Calculated properties

DFT-r2SCAN run on SrAu2Ga2Sn (11-20) surface in P-3m1, slab thickness = 6.8 Å finished: mean distance to the nearest neighbour = 2.718 Å, distance between the film's outermost nuclei = 4.821 Å, shortest distance between two atoms = 2.499 Å
DFT-r2SCAN run on Ta5Ru in C2/m, (100) surface, 14.5 Å film finished: mean distance to the nearest neighbour = 2.734 Å, distance between the film's outermost nuclei = 12.74 Å, shortest distance between two atoms = 2.633 Å
DFT-r2SCAN run on PbTe3 (100) surface in P4/nmm, slab thickness = 13.4 Å finished: mean distance to the nearest neighbour = 2.993 Å, distance between the film's outermost nuclei = 11.49 Å, shortest distance between two atoms = 2.784 Å
DFT-r2SCAN run on La6SbBi5 (010) surface in C2/m, slab thickness = 6.9 Å finished: mean distance to the nearest neighbour = 3.256 Å, distance between the film's outermost nuclei = 4.854 Å, shortest distance between two atoms = 3.183 Å
DFT-r2SCAN run on NbAu in Cmme, (100) surface, 3.6 Å film finished: mean distance to the nearest neighbour = 2.747 Å, distance between the film's outermost nuclei = 1.917 Å, shortest distance between two atoms = 2.698 Å
DFT-r2SCAN run on In3PAs2 in Imm2, (100) surface, 4.3 Å film finished: mean distance to the nearest neighbour = 2.533 Å, distance between the film's outermost nuclei = 2.778 Å, shortest distance between two atoms = 2.488 Å
DFT-PBEsol run on KMnF3, film, in (100) orientation,, thickness ≈ 9 Å, Cl substituted for the outermost F finished: mean distance to the nearest neighbour = 2.227 Å, height between the outermost atoms = 9.230 Å, distance from a replaced site to the nearest atom of the rest of the film = 2.280 Å
DFT-PBEsol run on YZr2Ga, (110) film, about 8 Å thick (on the ordered crystal's own axes), with Ti for the outermost Zr finished: mean distance to the nearest neighbour = 2.785 Å, height between the outermost atoms = 7.279 Å, distance from a replaced site to the nearest atom of the rest of the film = 2.572 Å
DFT-r2SCAN run on CrRh2 (10-10) surface in P-62m, slab thickness = 18.4 Å (remark: doubtful) finished: mean distance to the nearest neighbour = 2.531 Å, distance between the film's outermost nuclei = 16.88 Å, shortest distance between two atoms = 2.486 Å
DFT-r2SCAN run on Hg2Zn3Se4Te in Imm2, (010) surface, 8.4 Å film finished: mean distance to the nearest neighbour = 2.492 Å, distance between the film's outermost nuclei = 7.428 Å, shortest distance between two atoms = 2.399 Å
DFT-r2SCAN run on TaMoN2 (11-20) surface in P-6m2, slab thickness = 4.3 Å finished: mean distance to the nearest neighbour = 2.086 Å, distance between the film's outermost nuclei = 2.817 Å, shortest distance between two atoms = 2.043 Å
DFT-r2SCAN run on L12 TiAl3 in Pm-3m, (111) surface, 4.6 Å film finished: mean distance to the nearest neighbour = 2.723 Å, distance between the film's outermost nuclei = 2.613 Å, shortest distance between two atoms = 2.710 Å
DFT-r2SCAN run on Y3CuAl5 in P-62m, (10-10) surface, 6.0 Å film finished: mean distance to the nearest neighbour = 2.743 Å, distance between the film's outermost nuclei = 4.826 Å, shortest distance between two atoms = 2.672 Å
DFT-HSE06 run on InAlN2 (010) surface in Pna2_1, slab thickness = 10.0 Å finished: mean distance to the nearest neighbour = 1.915 Å, distance between the film's outermost nuclei = 8.568 Å, shortest distance between two atoms = 1.789 Å
DFT-r2SCAN run on Zr4AlAs (101) surface in P4/mcc, slab thickness = 8.4 Å finished: mean distance to the nearest neighbour = 2.758 Å, distance between the film's outermost nuclei = 6.994 Å, shortest distance between two atoms = 2.694 Å
r2SCAN+D3(BJ) run on Mo5Se9Te in Cm, two-dimensional structure, layer number N = 1 finished: mean distance to the nearest neighbour = 2.538 Å, height between the outermost atoms = 3.634 Å, lattice constant a = 3.328 Å, lattice constant b = 28.78 Å
DFT-r2SCAN run on AgAt (110) surface in F-43m, slab thickness = 9.4 Å finished: mean distance to the nearest neighbour = 2.879 Å, distance between the film's outermost nuclei = 7.505 Å, shortest distance between two atoms = 2.871 Å
DFT-r2SCAN run on Hf4NiSi (101) surface in P4/mcc, slab thickness = 8.0 Å finished: mean distance to the nearest neighbour = 2.631 Å, distance between the film's outermost nuclei = 6.606 Å, shortest distance between two atoms = 2.488 Å
DFT-r2SCAN run on Pd7Cu4Ga in P-3m1, (10-10) surface, 3.7 Å film finished: mean distance to the nearest neighbour = 2.469 Å, distance between the film's outermost nuclei = 2.420 Å, shortest distance between two atoms = 2.414 Å
DFT-HSE06 run on Mo4Te5Se2S, two-dimensional structure finished: mean distance to the nearest neighbour = 2.548 Å, height between the outermost atoms = 3.762 Å, lattice constant a = 6.797 Å, lattice constant b = 11.75 Å, mean distance from S to its 3 nearest neighbours = 2.391 Å, mean distance from Te to its 3 nearest neighbours = 2.700 Å
DFT-r2SCAN run on Mn2FeSn (110) surface in F-43m, slab thickness = 6.3 Å finished: mean distance to the nearest neighbour = 2.621 Å, distance between the film's outermost nuclei = 4.968 Å, shortest distance between two atoms = 2.492 Å
DFT-r2SCAN run on Ti2CuAl3 (10-10) surface in P6_3/mmc, slab thickness = 13.3 Å finished: mean distance to the nearest neighbour = 2.591 Å, distance between the film's outermost nuclei = 12.21 Å, shortest distance between two atoms = 2.442 Å
DFT-PBEsol run on UBi2 (100) surface in P4/nmm, slab thickness = 11.0 Å (remark: not the ground state) finished: mean distance to the nearest neighbour = 3.114 Å, distance between the film's outermost nuclei = 9.173 Å, shortest distance between two atoms = 3.051 Å
DFT-HSE06 run on Ge2STe (110) surface in P2_1/m, slab thickness = 13.1 Å finished: mean distance to the nearest neighbour = 2.555 Å, distance between the film's outermost nuclei = 13.21 Å, shortest distance between two atoms = 2.391 Å